{"compound": "ordered In₀.₂₅Al₀.₇₅S", "space_group": "P6₃mc", "system": "biaxial ε_∥ = +2%, (0001) plane", "method": "MS1", "calculated energy band gap [eV]": 1.81}